{"compound": "a free-standing (201) film of 8 cation layers cut from antipolar orthorhombic (Pbca) ZrO2", "system": "indexed on a 10.1 × 5.3 × 5.1 Å cell, bare", "method": "one-shot HSE06 on r2SCAN+rVV10 orbitals and geometries", "remark": "not checked against measurements", "surface energy (mean of both faces) [J/m2]": 1.45, "ΔE_tot w.r.t. the bulk P21/c phase [meV per cation]": 479.6, "ΔE_bulk of the parent phase relative to the m-phase (P21/c) [meV per cation]": 54.5}
{"compound": "(111)-cut slab of cubic HfO₂ (P4̄3m) with 5 cationic layers and vacuum on both sides", "system": "at +3% biaxial strain, bare, held to its symmetry", "method": "LDA on r2SCAN+rVV10 geometries", "remark": "not checked against measurements; keeps its phase only while its symmetry is held", "surface energy (mean of both faces, relative to the equally strained crystal) [J/m2]": 1.65, "excess energy over the strain-free bulk monoclinic polymorph (P21/c) [meV per cation]": 690.5, "vacuum level (VL) offset of the +P face with respect to the −P face [eV]": 0.06}
{"compound": "8-cation-layer free-standing (100) slab of NaCl-type MgO (Fm-3m)", "system": "2×2 cell, with 2 × (O replaced by 2 F) on each face per 35 Å² cell", "method": "r2SCAN on r2SCAN+rVV10 geometries", "remark": "not checked against measurements", "surface energy (mean of both faces, relative to the crystal and free HF and H2O at 0 K) [J/m2]": -0.59, "energy relative to the bulk rock salt (Fm-3m) phase and free HF and H2O at 0 K [meV per cation]": -81.2, "substitution energy per O replaced with 2 F, relative to the clean slab, with HF as reactant and H₂O as by-product (negative if exothermic) [eV]": -1.850, "magnitude of the vacuum-level step across the film [eV]": 0.01}
{"compound": "TiSi", "space_group": "Pnma", "system": "(100) surface, outer planes as cut: Si/Ti/Ti/Si at depths of 0.0/0.9/1.8/2.7 Å, axes: 6.5 × 3.6 × 5.0 Å", "method": "rev-vdW-DF2", "remark": "not checked against measurements", "surface energy [J/m2]": 2.79}
{"compound": "free-standing Hf₀.₅Zr₀.₅O₂ slab (parent phase: monoclinic P21/c, orientation: (011), cation layers: 8)", "system": "alternately stacked Hf and Zr planes, 2 F replacing one O at a coverage of 3 substitution(s) per 38 Å² cell on each face", "method": "r2SCAN+rVV10", "remark": "not checked against measurements", "surface energy (mean of both faces, relative to the crystal and free HF and H2O at 0 K) [J/m2]": -0.76, "energy above the monoclinic bulk (space group P21/c), with HF and H₂O referenced to the free molecules at 0 K [meV per cation]": -222.0, "substitution energy per O replaced with 2 F, relative to the clean slab, with HF as reactant and H₂O as by-product (negative if exothermic) [eV]": -2.069, "magnitude of the vacuum-level step across the film [eV]": 0.06, "ionisation energy minus that of the adsorbate-free film (taken from the bulk valence band edge, mean of both sides) [eV]": 3.33}
{"compound": "a free-standing (001) film of 6 cation layers cut from brookite (Pbca) TiO2", "system": "indexed on a 9.2 × 5.4 × 5.1 Å cell, with 2 HF taken up on each face per 50 Å² cell", "method": "r2SCAN+rVV10", "remark": "not checked against measurements", "surface energy (mean of both faces, relative to the crystal and free HF at 0 K) [J/m2]": 0.18, "adsorption energy per HF relative to the bare film (negative if favorable) [eV]": -1.901}
{"compound": "WAl₅", "space_group": "P6₃22", "system": "(101̄1) facet, outer planes as cut: Al/Al/Al/W at depths of 0.0/0.3/0.7/1.0 Å", "method": "optB88-vdW//rev-vdW-DF2", "remark": "not checked against measurements; the surface reconstructs far from this termination", "surface energy (at mid-range chemical potentials) [J/m2]": 1.59}
{"compound": "7-cation-layer free-standing (110) slab of NaCl-type AlN (Fm-3m)", "system": "before adsorption", "method": "one-shot HSE06 on r2SCAN+rVV10 orbitals and geometries", "remark": "not checked against measurements", "surface energy (mean of both faces) [J/m2]": 3.54, "relative energy (bulk P63mc wurtzite taken as zero) [meV per cation]": 1040.4, "energy of the crystal that it was cut from relative to the bulk wurtzite (P63mc) phase [meV per cation]": 314.4}
{"compound": "tantalum (Ta)", "space_group": "Im3̄m", "system": "(210) facet, non-reconstructed, misoriented from the (110) plane", "method": "LDA on rescaled PBEsol geometries", "remark": "not checked against measurements", "surface energy [J/m2]": 2.88, "lab value": "Ta (bcc, Im-3m): mean surface energy = 2.8 J/m²"}
{"compound": "5-cation-layer free-standing (100) slab of NaCl-type GaN (Fm-3m)", "system": "before adsorption", "method": "PBEsol on r2SCAN+rVV10 geometries", "remark": "not checked against measurements", "surface energy (mean of both faces) [J/m2]": 1.05, "relative energy (bulk P63mc wurtzite taken as zero) [meV per cation]": 1105.6, "energy of the crystal that it was cut from relative to the bulk wurtzite (P63mc) phase [meV per cation]": 873.2, "magnitude of the vacuum-level step across the film [eV]": 0.01}
{"compound": "nickel monoaluminide (NiAl)", "space_group": "Pm3̄m", "system": "(301) facet, miscut from aluminum-terminated (100), not reconstructed, energetically preferred edge in PBEsol at the middle of the chemical potential range, most undercoordinated atom Al with 8 neighbors, 0.5 Al atoms per period short of the bulk-plus-terrace count", "method": "LDA on rescaled PBEsol geometries", "remark": "not checked against measurements", "surface energy (chemical potentials midway between the pure elements' limits) [J/m2]": 2.15}
{"compound": "β-Ga₂O₃ film (C2/m phase, (2̄01) orientation, free-standing, 6 cation layers)", "system": "indexed using lattice parameters 12.2, 3.0 and 5.8 Å, applied biaxial strain of -2%, nothing adsorbed", "method": "r2SCAN on r2SCAN+rVV10 geometries", "remark": "not checked against measurements", "surface energy (mean of both faces, relative to the equally strained crystal) [J/m2]": 1.23, "energy relative to the bulk β (C2/m) phase without strain [meV per cation]": 303.8, "energy of the equally strained crystal that it was cut from relative to the bulk β (C2/m) phase without strain [meV per cation]": 28.0, "magnitude of the vacuum-level step across the film [eV]": 0.00}
{"compound": "molybdenum (Mo)", "space_group": "Im3̄m", "system": "(110) facet, no reconstruction", "method": "LDA on rescaled PBEsol geometries", "remark": "not checked against measurements", "surface energy [J/m2]": 3.23, "lab value": "Mo (bcc, Im-3m): mean surface energy = 2.2 J/m²"}
{"compound": "a free-standing (100) film of 4 cation layers cut from rutile (P42/mnm) SnO2", "system": "bare", "method": "HSE06 on r2SCAN+rVV10 geometries", "remark": "not checked against measurements", "surface energy (mean of both faces) [J/m2]": 1.33, "excess energy over the rutile-type (P42/mnm) bulk crystal [meV per cation]": 628.9, "magnitude of the vacuum-level step across the film [eV]": 0.01}
{"compound": "WSi2", "system": "(4 3 -3) surface, C11b structure, unreconstructed, vicinal to (110)", "method": "r2SCAN+rVV10 on rescaled PBEsol geometries", "remark": "not checked against measurements", "surface energy [J/m2]": 2.87}
{"compound": "PdAl", "space_group": "P2₁3", "system": "(201) facet, outer planes as cut: Al/Al/Al/Al at depths of 0.0/0.3/0.7/1.0 Å", "method": "optB88-vdW//rev-vdW-DF2", "remark": "not checked against measurements", "surface energy (at mid-range chemical potentials) [J/m2]": 1.76}
{"compound": "unsupported 16-cation-layer slab model of the rutile (P42/mnm) GeO₂ (001) surface", "system": "before adsorption", "method": "r2SCAN+rVV10", "remark": "not checked against measurements", "surface energy (mean of both faces) [J/m2]": 2.57, "excess energy over the rutile-type (P42/mnm) bulk crystal [meV per cation]": 388.7, "magnitude of the vacuum-level step across the film [eV]": 0.00}
{"compound": "a free-standing (11-20) film of 10 cation layers cut from wurtzite (P63mc) ZnO", "system": "with 1 × (3 O replaced by 2 N) on each face per 29 Å² cell", "method": "r2SCAN+rVV10", "remark": "not checked against measurements", "surface energy (mean of both faces, relative to the crystal and free NH3 and H2O at 0 K) [J/m2]": 3.97, "energy relative to the bulk wurtzite (P63mc) phase and free NH3 and H2O at 0 K [meV per cation]": 721.5, "reaction energy ΔE of the bare slab with NH₃, giving off H₂O, per 3 O removed and 2 N incorporated (ΔE < 0 favourable) [eV]": 4.764, "magnitude of the vacuum-level step across the film [eV]": 0.01, "ionisation energy minus that of the adsorbate-free film (taken from the bulk valence band edge, mean of both sides) [eV]": -0.80}
{"compound": "scandium monosilicide (ScSi)", "space_group": "Cmcm", "system": "(110) facet, outer planes as cut: Si/Sc/Sc/Si at depths of 0.0/1.0/2.1/3.1 Å, axes: 4.0 × 9.9 × 3.7 Å", "method": "optB88-vdW//rev-vdW-DF2", "remark": "not checked against measurements", "surface energy [J/m2]": 2.26}
{"compound": "copper (Cu)", "space_group": "Fm3̄m", "system": "(13 11 1̄)-oriented surface, non-reconstructed, misoriented from the (110) plane", "method": "r2SCAN+rVV10 on rescaled PBEsol geometries", "remark": "not checked against measurements", "surface energy [J/m2]": 2.13}
{"compound": "dinickel silicide (Ni₂Si)", "space_group": "Pnma", "system": "(110) facet, outer planes as cut: Ni/Si/Si/Ni at depths of 0.0/0.1/0.4/0.5 Å, axes: 5.0 × 3.7 × 7.0 Å", "method": "rev-vdW-DF2", "remark": "not checked against measurements", "surface energy (at mid-range chemical potentials) [J/m2]": 2.25, "surface energy (Si-poor limit) [J/m2]": 2.33, "surface energy (Si-rich limit) [J/m2]": 2.17}
{"compound": "unsupported 6-cation-layer slab model of the (011̄2) surface of α-Al₂O₃ (corundum, R3̄c)", "system": "pristine surface, indexed using lattice parameters 4.8, 4.8 and 13.0 Å", "method": "r2SCAN on r2SCAN+rVV10 geometries", "remark": "not checked against measurements", "surface energy (mean of both faces) [J/m2]": 1.96, "energy relative to the bulk α (corundum, R-3c) phase [meV per cation]": 495.3, "magnitude of the vacuum-level step across the film [eV]": 0.01}